HSE06 gives Mg₂BiAsO₆ (Cmcm) a computed largest energy gap near the Fermi level of 4.868 eV and a computed ε(lowest unoccupied) − ε(highest occupied) of 4.868 eV. PBEsol gives C substituting for N (next to 3 V and 3 Zr) in Zr2Ti2VN5 (R3m) (1 in 20) (remark: doubtful: the cells may be in different spin or electronic states, so their differences needn't come from the stated change) a spin polarisation in the vicinity of the Fermi level of 1.34 %, a net spin magnetic moment per cell of 0.124 μ_B and a highest spin moment of any atom of 0.524 μ_B. PBEsol predicts that Al₃PAs₂(110) surface (Cmc2₁) (11.9 Å thick) has an electron affinity (EA) of 3.9 eV. HSE06 predicts that HfSi₂C₃ (P3m1) has a computed largest energy gap near the Fermi level of 1.726 eV and a computed ε(lowest unoccupied) − ε(highest occupied) of 1.726 eV. OFR2 predicts that HfZrTaS₆ (P312) has a density of states within about 0.4 eV of the Fermi energy of 0.408 states/eV per atom. r2SCAN gives InSnBi (P3m1) a unit-cell edge length a of 3.458 Å, a lattice parameter c of 8.309 Å, a calculated density of 8.537 g/cm³, an average distance from each atom to its closest neighbor of 3.356 Å and a closest atom–atom distance of 3.311 Å. HSE06 predicts that a Cd_{Si} center (next to 3 Co and 6 Ti) in TiCoSi (P6̄2m) (1 out of 9) has a substitution energy of 4.2 eV. PBEsol predicts that the (110) surface of Ti4TaAl5 (P2/m) (10.3 Å film) has a density of states within about 0.2 eV of the Fermi energy of 0.948 states/eV per atom. r2SCAN gives N substituting for C (next to 6 Ta) in Zr2Ta2MoC5 (C2/m) (1 in 15) a unit-cell edge length a of 5.558 Å, a length of lattice vector b of 3.210 Å, a lattice parameter c of 13.16 Å, an average bond length at the dopant site (6 nearest neighbors) of 2.318 Å and a change in cell volume per atom of 0.080 %. r2SCAN gives Pd₂Cu₂InSn (I4mm) a unit-cell edge length a of 3.861 Å, a lattice parameter c of 13.41 Å, a calculated density of 9.526 g/cm³, an average distance from each atom to its closest neighbor of 2.658 Å and a closest atom–atom distance of 2.615 Å. LDA gives a thin film exposing the (100) face of NbNiAs (around 9 angstroms thick, outermost arsenic swapped out for germanium) a computed E_gap of 0.0 eV. HSE06 gives Ag substituting for Hg (10-fold site) in Ba3Hg10In (C2/m) (1 in 20) a substitution energy of 0.4 eV. sX-LDA gives a thin film exposing the (100) face of Cd₃Zn₂S₅ (approximately 8 Å thick, {110} in cubic notation) an ionization potential of 6.8 eV. rMS-RPBEl predicts that La₂PdAgGe₂(112̄0) surface (P6̄m2) (11.0 Å thick) (remark: doubtful: it includes the strain energy of another functional's geometry) has an E_surf of 1.1 J m⁻². HSE06 gives CaPdBi (Pnma) a computed E_gap of 0.0 eV. PBEsol gives a S_{N} center (site 1 of 3) in ZrNb₂N₃ (P6̄m2) (1 out of 24) a density of states within about 0.4 eV of the Fermi energy of 0.309 states/eV per atom. r2SCAN gives LaRuSn₃(100) surface (I4mm) (4.7 Å thick) an E_surf of 0.9 J m⁻². HSE06 gives a F_{O} center (site 3 of 4) in BaSc₂HfO₆ (Pmc2₁) (F doping level: 8.33%) a computed largest energy gap near the Fermi level of 5.061 eV and a computed ε(lowest unoccupied) − ε(highest occupied) of 0.000 eV. vdW-DF-cx predicts that a Sn_{P} center in BaFe₂P₂O₈ (R3̄) (Sn doping level: 12.5%) has a net spin magnetic moment per cell of 33 μ_B and a highest spin moment of any atom of 3.659 μ_B. r2SCAN predicts that a Vac_{Zn}⁰ center in Zr₂RuZn₃ (R3̄m) (simulation box of 24 atoms) has a density of states within about 0.4 eV of the Fermi energy of 0.844 states/eV per atom. PBEsol predicts that Sc₂SbBi (R3̄m) has a density of states within about 0.4 eV of the Fermi energy of 0.226 states/eV per atom. HSE06 predicts that an Ir_{Pt} center in L12 MnPt₃ (Pm3̄m) (Ir doping level: 8.33%) has a density of states within about 0.4 eV of the Fermi energy of 0.498 states/eV per atom, a spin polarisation in the vicinity of the Fermi level of 13.85 %, a net spin magnetic moment per cell of 18.75 μ_B and a highest spin moment of any atom of 4.284 μ_B. PET-OMat-S (machine-learned potential) predicts that a Vac_{Ga}⁰ center in GaAl₅P₆ (R3) (48-atom cell, μi = μi(pure element)) has an E_form of 4.7 eV. r²SCAN+rVV10 predicts that CaYSeS(112̄0) surface (R3m) (9.9 Å thick) has a density of states within about 0.2 eV of the Fermi energy of 0.530 states/eV per atom. r2SCAN predicts that an In_{P}⁰ center (site 2 of 3) in InGa₆P₃Sb₄ (Cm) (42-atom cell, μi = μi(pure element)) (remark: doubtful) has an E_form of 1.8 eV. r2SCAN predicts that In4NAs2Sb (Cm) has a volume of 27 A^3/atom. r2SCAN predicts that Nb₆NiCu(100) surface (I4/mmm) (6.9 Å thick) has an average distance from each atom to its closest neighbor of 2.682 Å, a z_max − z_min of the slab's atomic positions of 4.665 Å and a closest atom–atom distance of 2.522 Å. r2SCAN predicts that TaCrB₄ (P6/mmm) has a density of states within about 0.2 eV of the Fermi energy of 0.229 states/eV per atom, a spin polarisation in the vicinity of the Fermi level of 16.39 % and a highest spin moment of any atom of 2.363 μ_B. HSE06 predicts that SrBi₂S₆ (P3̄1m) has a volume of 28 A^3/atom. HSE12s predicts that a freestanding sheet of V₂Sn₃Se₁₀ (C2/m) (1 monolayer) has a highest spin moment of any atom of 1.884 μ_B. r2SCAN gives a Br_{S} center in Zr₃N₂S (P6₃/mmc) (1 out of 6) a density of states within about 0.4 eV of the Fermi energy of 0.289 states/eV per atom. SOGGA11 gives a Si_{Ge} center (9-fold site) in ScNi₆Ge₄ (P6̄m2) (1 out of 12) (remark: doubtful: it includes the strain energy of another functional's geometry) a substitution energy of -0.3 eV.